DFT results

Hf/C co-substituted wurtzite Al0.67Sc0.33N (8.33% of cation sites Hf, 8.33% of anion sites C), unstressed, disorder represented by a single Al28Sc16Hf4C4N44 quasirandom cell
functional: r2SCAN
longitudinal sound speed along c at open circuit: 7.69 km/s

wurtzite ZnO alloyed with Cd at 8.33% of the cation sites, (0001) epitaxial film, +2% biaxial strain, alloy modeled by one Zn44Cd4O48 SQS
functional: PBEsol
remark: not checked against measurements; the gap is narrow, which makes responses unsure
longitudinal sound speed along c at open circuit: 5.76 km/s

tin-doped wurtzite ZnO (2.08% of the cation sites) with 2.08% compensating cation vacancies, unstressed, disorder represented by a single Zn46SnO48 quasirandom cell
functional: LDA
remark: not checked against measurements; the gap is narrow, which makes responses unsure
longitudinal sound speed along c at open circuit: 6.23 km/s

wurtzite Zn0.67Mg0.33O with Sr on 16.7% of the cation sites, stress-free, one quasi-random Zn24Mg16Sr8O48 cell
functional: HSE06
remark: not checked against measurements
longitudinal sound speed along c at open circuit: 6.26 km/s

wz-GaN:Mg,Ti with 16.7% Mg and 16.7% Ti as percentages of all cation sites, (0001) epitaxial film, +2% biaxial strain, alloy modeled by one Ga32Mg8Ti8N48 SQS
functional: r²SCAN+rVV10
remark: not checked against measurements
longitudinal sound speed along c at open circuit: 7.30 km/s

wz-GaN:Ca,Zr with 16.7% Ca and 16.7% Zr as percentages of all cation sites, (0001) epitaxial film, 0% biaxial strain, alloy modeled by one Ga32Ca8Zr8N48 SQS
functional: LDA
remark: not checked against measurements
longitudinal sound speed along c at open circuit: 6.56 km/s